Calculated properties

When YPdGa [Pnma] (r2SCAN structure, axes b < a < c) is calculated with r²SCAN, the G/A (ballistic) across (111) is 0.499 ×10¹⁵ S/m².
We ran LAK on ScGe₂ [No. 63] (remark: not checked against measurements) and found that its G/A (ballistic) across (111) is 0.620 ×10¹⁵ S/m² and its orientation-averaged ballistic conductance per unit area is 0.580 ×10¹⁵ S/m².
When MoNi₃ [No. 59] (a < b setting) is calculated with RPBE (remark: not checked against measurements), the G/A (ballistic) across (111) is 0.671 ×10¹⁵ S/m² and the orientation-averaged ballistic conductance per unit area is 0.706 ×10¹⁵ S/m².
When NbAu₂ [No. 191] is calculated with HSE (remark: not checked against measurements; the lattice has imaginary phonons at 295 K in one or more functionals), the G/A (ballistic) across (0001) is 0.600 ×10¹⁵ S/m², the G/A (ballistic) across (101̄0) is 0.225 ×10¹⁵ S/m², the G/A (ballistic) across (112̄0) is 0.230 ×10¹⁵ S/m², the G/A (ballistic) across (101̄1) is 0.533 ×10¹⁵ S/m² and the orientation-averaged ballistic conductance per unit area is 0.404 ×10¹⁵ S/m².
We ran GGA-PBEsol on LaZn5 [P6/mmm] (r2SCAN structure) and found that its G/A (ballistic) across (0001) is 0.498 ×10¹⁵ S/m², its G/A (ballistic) across (101̄0) is 0.384 ×10¹⁵ S/m², its G/A (ballistic) across (112̄0) is 0.393 ×10¹⁵ S/m² and its G/A (ballistic) across (101̄1) is 0.485 ×10¹⁵ S/m².
When SrPb [No. 63] (at the r2SCAN equilibrium geometry, lattice constants ordered c < a < b) is calculated with r²SCAN with spin–orbit coupling, the G/A (ballistic) across (001) is 0.224 ×10¹⁵ S/m², the G/A (ballistic) across (100) is 0.179 ×10¹⁵ S/m², the G/A (ballistic) across (010) is 0.129 ×10¹⁵ S/m², the G/A (ballistic) across (110) is 0.184 ×10¹⁵ S/m², the G/A (ballistic) across (101) is 0.217 ×10¹⁵ S/m² and the G/A (ballistic) across (011) is 0.215 ×10¹⁵ S/m².
We ran GGA-PBEsol on LuNiAl₂ [No. 63] (r2SCAN-relaxed structure, a < c < b) and found that its G/A (ballistic) across (001) is 0.330 ×10¹⁵ S/m², its G/A (ballistic) across (100) is 0.554 ×10¹⁵ S/m², its G/A (ballistic) across (010) is 0.379 ×10¹⁵ S/m², its G/A (ballistic) across (110) is 0.547 ×10¹⁵ S/m², its G/A (ballistic) across (101) is 0.509 ×10¹⁵ S/m² and its G/A (ballistic) across (011) is 0.387 ×10¹⁵ S/m².
When Ni2ZrAl [Fm-3m] is calculated with TASK (remark: not checked against measurements; the lattice has imaginary phonons at 295 K in one or more functionals), the G/A (ballistic) across (001) is 0.700 ×10¹⁵ S/m², the G/A (ballistic) across (110) is 0.786 ×10¹⁵ S/m², the G/A (ballistic) across (111) is 0.853 ×10¹⁵ S/m² and the orientation-averaged ballistic conductance per unit area is 0.792 ×10¹⁵ S/m².
We ran r²SCAN on Lu₂Au₂In [No. 127] (r2SCAN-relaxed structure) and found that its G/A (ballistic) across (001) is 0.647 ×10¹⁵ S/m², its G/A (ballistic) across (100) is 0.319 ×10¹⁵ S/m², its G/A (ballistic) across (110) is 0.306 ×10¹⁵ S/m², its G/A (ballistic) across (101) is 0.623 ×10¹⁵ S/m² and its G/A (ballistic) across (111) is 0.602 ×10¹⁵ S/m².
We ran r²SCAN with spin–orbit coupling on LaPd₂Al₃ [No. 191] (r2SCAN-relaxed structure) and found that its G/A (ballistic) across (0001) is 0.457 ×10¹⁵ S/m², its G/A (ballistic) across (101̄0) is 0.641 ×10¹⁵ S/m², its G/A (ballistic) across (112̄0) is 0.655 ×10¹⁵ S/m² and its G/A (ballistic) across (101̄1) is 0.614 ×10¹⁵ S/m².
We ran RPBE on MgNi₂Sn [No. 225] (remark: not checked against measurements) and found that its G/A (ballistic) across (001) is 0.877 ×10¹⁵ S/m², its G/A (ballistic) across (110) is 0.879 ×10¹⁵ S/m², its G/A (ballistic) across (111) is 0.896 ×10¹⁵ S/m² and its orientation-averaged ballistic conductance per unit area is 0.882 ×10¹⁵ S/m².
We ran LAK on NiAs-type IrSb (r2SCAN-relaxed structure) (remark: the lattice has imaginary phonons at 295 K in one or more functionals) and found that its G/A (ballistic) across (0001) is 0.782 ×10¹⁵ S/m², its G/A (ballistic) across (101̄0) is 0.763 ×10¹⁵ S/m², its G/A (ballistic) across (112̄0) is 0.738 ×10¹⁵ S/m² and its G/A (ballistic) across (101̄1) is 0.740 ×10¹⁵ S/m².